Q: What does PBEsol give for FeCoPtNi (space group Pmmm) (+1% uniaxial strain along [010])?
A: The lattice parameter a is 3.569 Å, the lattice parameter b is 3.643 Å, the cell length c is 3.674 Å, the theoretical density is 12.81 g/cm³, the mean nearest-neighbour distance is 2.550 Å and the shortest Co–neighbor distance in the first coordination shell is 2.550 Å.

Q: What does PBE give for bcc K?
A: The compression modulus is 4 GPa.
As measured, it has a bulk modulus of 3.18 GPa (bcc).

Q: What does PBE give for AlScO3 (space group No. 12) (+1.6% biaxial strain parallel to (001), zero out-of-plane strain)?
A: The elastic strain energy is 6.640 meV atom⁻¹ and the half-trace of the in-plane stress tensor (compression negative) is 5.596 GPa.

Task: estimate the PBEsol result for ZnGeN2 (space group No. 160).
Answer: softest optical mode frequency at q = 0 (negative if unstable) 120.4 cm^-1

Task: estimate the PBE result for Al2Sc3YN6 (space group No. 8) (-0.5% uniaxial deformation along [001]).
Answer: distance from Sc to its farthest first-shell neighbor 2.386 Å and ⟨ε_⊥⟩ 0.084 %

Q: What does PBE+U give for CrSr2OF6 (space group No. 9)?
A: The maximum site-projected spin moment is 2.280 μB.

Q: What does LDA give for CoV2ScH6 (space group No. 38)?
A: The E_form is -0.35 eV per atom.

Q: What does r2SCAN+rVV10 give for LaSH (space group No. 129)?
A: The V/N is 18.0 Å³/atom.